Simulation summary

formula, space group, system, method, remark, defect formation energy E^f for a mid-gap Fermi level [eV]
BaPt₂P₃, P2₁/c, "carbon substitutional on phosphorus (CP), Wyckoff position 4e (0.46, 0.15, 0.17), at the chemical potential limit most favorable to the defect", r²SCAN with HSE06 band edges, further charges may be stable, 2.12